DFT results

Within VASP (PBEsol with hybrid band edges), GaAs, doped with 10^17.85 cm⁻³ Zn, grown at 720 °C with anion share 0.7 and 10^−1 bar of hydrogen, annealed at 400 °C is found to have a log10 of the holes per cm³ of 17.78, a log10 of the compensating charge per cm³ of 14.95, a log10 of the solubility per cm³ of 20.00 and a supersaturation of -0.861 eV.
Within r²SCAN, Gd2RuPd (#123) (remark: the magnetic order is undecided) is found to have a largest atomic moment of 7.14 μB, a magnetisation of 0.96 T, a size of the spin polarisation at Fermi level of 1 % and a lead of parallel spins over the best other order of -1 meV per magnetic atom.
Cs2NaRhI6 (#225) was studied in r²SCAN+rVV10, where its density equals 4.95 g/cm³, its energy above competing phases equals 50 meV/atom and its cohesive energy equals 2.83 eV/atom.
TlMgF3 fluoroperovskite was studied in r²SCAN, where its bulk modulus equals 80 GPa.